DFT results

La4Al13 (space group C2/m) by r2SCAN meta-GGA → plasma frequency 2.64 eV, rms Fermi velocity 4.52 ×10⁵ m/s, resistivity times mean free path 34.1 ×10⁻¹⁶ Ω m², lowest plasma frequency 2.23 eV, highest plasma frequency 3.07 eV, resistivity times mean free path along best axis 24.9 ×10⁻¹⁶ Ω m²
Sc5PTe5 (space group C2/m) by r2SCAN+rVV10 → resistivity times mean free path along worst axis 34.5 ×10⁻¹⁶ Ω m²
BaMn2V2O8 (space group R-3) by r2SCAN+U → net moment 0.00 μB/atom
Sn2TaS2 (space group P63/mmc) by r2SCAN+rVV10 → quadrupole coupling size (S) 2.87 MHz, highest NQR line (S) 1.44 MHz
Tb4MgIr (space group F-43m) by r2SCAN meta-GGA → plasma frequency 1.62 eV, rms Fermi velocity 1.88 ×10⁵ m/s, resistivity times mean free path 37.5 ×10⁻¹⁶ Ω m²
NiS6Br2 (space group P-1) by HSE06 hybrid DFT → calculated least direct gap 2.22 eV, calculated band gap with spin-orbit coupling 2.21 eV
CsNaAl2Br8 (space group R-3) by r2SCAN+rVV10 → mean Bader charge (Cs) 0.87 e, mean Bader charge (Na) 0.88 e, mean Bader charge (Al) 2.36 e, mean Bader charge (Br) -0.81 e
Au2AsTe (space group Cm) by r2SCAN+rVV10 → nearest neighbours (Au–As) 2.48 Å, nearest neighbours (As–Te) 2.63 Å, nearest neighbours (Au–Te) 2.69 Å